Calculations on a Pt$_{i}$ center in wurtzite gallium nitride (No. 186) (spin magnetic moments of 1 and 0 μB in charge states +1 and 0, respectively) with HISS (remark: from an extrapolated curve; such barriers missed their lab check, and real ones can be far lower) yield a classical barrier for hole capture at charge state 0 (configuration-coordinate diagram) of 0.60 eV.